Crystal; Space group; System; Functional; Remark; Result
PdSn6; P4/mmm; -; SOGGA; doubtful; mean density of states in a window of roughly ±0.2 eV centred on E_F 0.385 states/eV per atom
NbMoCu3Al3; Pmm2; uniaxial [001] strain of +1.2%; OFR2; -; mean density of states in a window of roughly ±0.2 eV centred on E_F 0.568 states/eV per atom
BaNbS3; Pm-3m; +0.5% biaxial strain parallel to (001); DFT (PBEsol); -; "mean density of states in a window of roughly ±0.2 eV centred on E_F 0.281 states/eV per atom; strain-induced change in total energy 0.555 meV/atom; direction-averaged in-plane stress σ_ip (positive for tension) 0.879 GPa"
ordered Ta0.5Nb0.5C; Cm; fixed TaNbN2 cell; DFT (PBEsol); -; mean density of states in a window of roughly ±0.2 eV centred on E_F 0.619 states/eV per atom
Ru2Ta2C3; C2/m; fixed Cr2Ta2C3 cell; BLYP; -; mean density of states in a window of roughly ±0.2 eV centred on E_F 0.502 states/eV per atom
CsCl-type PdIn; -; -; rev-vdW-DF2; -; "mean density of states in a window of roughly ±0.2 eV centred on E_F 0.383 states/eV per atom; average Fermi velocity 9.268 10⁵ m/s"
MoW6; C2/m; under 6 GPa pressure; DFT (PBEsol); -; mean density of states in a window of roughly ±0.2 eV centred on E_F 0.485 states/eV per atom
PtCuF4; Immm; uniaxial [100] strain of -1.5%; HSE06 hybrid DFT; -; "mean density of states in a window of roughly ±0.2 eV centred on E_F 0.154 states/eV per atom; near-E_F spin polarization -74.59 %"